First-principles data

[rev-vdW-DF2] clean rhenium (0001) surface, ordered monolayer of the carboxylic acid C11H5F17O2 (R-COOH → RCOO* + ½ H2, R = 1H,1H,2H,2H-perfluorodecyl), packing density 2.54 molecules/nm², 1 per supercell (remark: not checked against measurements): reaction energy per molecule relative to the uncoated surface and gas-phase molecules (negative = favorable) = -1.94 eV, monolayer formation energy per unit area from the uncoated surface and the gas (negative if favourable) = -4.9 eV/nm², substrate workfunction (WF) before SAM deposition = 5.28 eV
[BEEF-vdW on rev-vdW-DF2 geometries] uncoated wurtzite-phase ZnO (10-10), ordered monolayer of the carboxylic acid C7HF5O2 (R-COOH → RCOO* + H*, R = pentafluorophenyl, H* on a surface anion), packing density 3.98 molecules/nm², 2 per supercell (remark: not checked against measurements): reaction energy per molecule relative to the uncoated surface and gas-phase molecules (negative = favorable) = -2.41 eV
[rev-vdW-DF2] clean rhodium (111) surface, ordered monolayer of the amine C4H11N (R-NH2 → RNH2*, R = butyl), packing density 4.02 molecules/nm², 1 per supercell (remark: not checked against measurements): reaction energy per molecule relative to the uncoated surface and gas-phase molecules (negative = favorable) = -1.35 eV, monolayer formation energy per unit area from the uncoated surface and the gas (negative if favourable) = -5.4 eV/nm², substrate workfunction (WF) before SAM deposition = 5.46 eV
[optB88-vdW on rev-vdW-DF2 geometries] clean silver (111) surface, ordered monolayer of the alcohol C4H10O (R-OH → RO* + ½ H2, R = butyl), packing density 5.56 molecules/nm², 2 per supercell (remark: not checked against measurements): reaction energy per molecule relative to the uncoated surface and gas-phase molecules (negative = favorable) = -0.19 eV
[rev-vdW-DF2] bare anatase TiO2(101), ordered monolayer of C6H6O (R-OH → RO* + H*, R = phenyl, H* on a surface anion), 5.17 molecules per nm², 2 per cell (remark: not checked against measurements): reaction energy per molecule relative to the uncoated surface and gas-phase molecules (negative = favorable) = -1.03 eV, monolayer formation energy per unit area from the uncoated surface and the gas (negative if favourable) = -5.3 eV/nm²
[rev-vdW-DF2] bare tetragonal SrTiO3(001), TiO2-ended, ordered monolayer of the amine C8H19N (R-NH2 → RNH2*, R = octyl), packing density 3.3 molecules/nm², 1 per supercell (remark: not checked against measurements): reaction energy per molecule relative to the uncoated surface and gas-phase molecules (negative = favorable) = -1.75 eV, monolayer formation energy per unit area from the uncoated surface and the gas (negative if favourable) = -5.8 eV/nm²
[r²SCAN+rVV10 on rev-vdW-DF2 geometries] bare (110)-oriented NiAl surface, ordered monolayer of the carboxylic acid C12H24O2 (R-COOH → RCOO* + ½ H2, R = undecyl), packing density 3.46 molecules/nm², 2 per supercell (remark: not checked against measurements): reaction energy per molecule relative to the uncoated surface and gas-phase molecules (negative = favorable) = -2.29 eV, substrate workfunction (WF) before SAM deposition = 4.86 eV
[rev-vdW-DF2] bare α-Al2O3(1-102), ordered monolayer of the thiol C8H18S (R-SH → RS* + H*, R = octyl, H* on a surface anion), 4.11 molecules per nm², 1 per cell (remark: not checked against measurements): reaction energy per molecule relative to the uncoated surface and gas-phase molecules (negative = favorable) = -2.06 eV, monolayer formation energy per unit area from the uncoated surface and the gas (negative if favourable) = -8.5 eV/nm²
[rev-vdW-DF2] H–Ge(100)-2×1 (two H per dimer, one on each Ge), ordered monolayer of the alkene C8H7F9 (Ge-H* + R-CH=CH2 → Ge-CH2CH2R*, R = 1H,1H,2H,2H-perfluorohexyl), packing density 3.13 molecules/nm², 2 per supercell (remark: not checked against measurements): reaction energy per molecule relative to the uncoated surface and gas-phase molecules (negative = favorable) = -1.76 eV, monolayer formation energy per unit area from the uncoated surface and the gas (negative if favourable) = -5.5 eV/nm²
[r²SCAN+rVV10 on rev-vdW-DF2 geometries] bare (10-10)-oriented GaN surface, ordered monolayer of C6H6O (R-OH → RO* + H*, R = phenyl, H* on a surface anion), packing density 3.04 molecules/nm², 1 per supercell (remark: not checked against measurements): reaction energy per molecule relative to the uncoated surface and gas-phase molecules (negative = favorable) = -3.45 eV
[optB88-vdW on rev-vdW-DF2 geometries] bare monoclinic HfO2(001) substrate, ordered monolayer of the sulfonic acid C6H6O3S (R-SO3H → RSO3* + H*, R = phenyl, H* on a surface anion), packing density 2.53 molecules/nm², 2 per supercell (remark: not checked against measurements; the surface may rebuild to a lower form; includes a rearrangement of the surface): reaction energy per molecule relative to the uncoated surface and gas-phase molecules (negative = favorable) = -3.34 eV
[rev-vdW-DF2] bare (110)-oriented RuO2 surface, ordered monolayer of the carboxylic acid C5H10O2 (R-COOH → RCOO* + H*, R = butyl, H* on a surface anion), packing density 2.55 molecules/nm², 1 per supercell (remark: not checked against measurements; r2SCAN+rVV10's magnetism here may be an artefact; without spin, though the layer may be magnetic): reaction energy per molecule relative to the uncoated surface and gas-phase molecules (negative = favorable) = -3.06 eV, monolayer formation energy per unit area from the uncoated surface and the gas (negative if favourable) = -7.8 eV/nm²
[optB88-vdW on rev-vdW-DF2 geometries] clean tungsten (110) surface, ordered monolayer of C6H6O (R-OH → RO* + ½ H2, R = phenyl), packing density 3.54 molecules/nm², 1 per supercell (remark: not checked against measurements): reaction energy per molecule relative to the uncoated surface and gas-phase molecules (negative = favorable) = -1.79 eV
[BEEF-vdW on rev-vdW-DF2 geometries] bare Nb(110), ordered monolayer of the carboxylic acid C13H26O2 (R-COOH → RCOO* + ½ H2, R = dodecyl), 3.72 molecules per nm², 2 per cell (remark: not checked against measurements; a carboxylate has bent over, and binds through its carbon too): reaction energy per molecule relative to the uncoated surface and gas-phase molecules (negative = favorable) = -3.45 eV
[rev-vdW-DF2] clean aluminum (111) surface, ordered monolayer of the thiol C7H8S (R-SH → RS* + ½ H2, R = benzyl), packing density 4.15 molecules/nm², 2 per supercell (remark: not checked against measurements; a thicker slab binds a little more weakly): reaction energy per molecule relative to the uncoated surface and gas-phase molecules (negative = favorable) = -1.56 eV, monolayer formation energy per unit area from the uncoated surface and the gas (negative if favourable) = -6.5 eV/nm²
[r²SCAN+rVV10 on rev-vdW-DF2 geometries] hydroxylated rutile SnO2(110), with 4.7 terminal OH and 4.7 bridging OH per nm², ordered monolayer of the aminosilane C8H21NSi (O-H* + R-SiMe2(NMe2) → O-SiMe2R* + HNMe2, R = butyl), packing density 3.11 molecules/nm², 2 per supercell (remark: not checked against measurements; sensitive to the slab's thickness): reaction energy per molecule relative to the uncoated surface and gas-phase molecules (negative = favorable) = -0.66 eV